When a surface Ni atom (bonded to 6 Al and 4 Ni, and to Mg of the adsorbate; 0.1 Å below the adsorbate-free surface's top heavy atom; one of 2 alike) beside intact adsorbed MgCp2 on bare NiAl(110) (coverage 1.08 per nm²) is calculated with r2SCAN on r2SCAN+rVV10 geometries (remark: partly dissociated, with a bond stretched by over 18%), the atoms-in-molecules (AIM) charge on Ni in the ground state is -1.88 e, the Bader charge on Ni in the core-hole state, including the charge of the hole is -1.01 e and the initial-state ΔBE(Ni 2p3/2) range across like atoms (max − min) is 0.10 eV.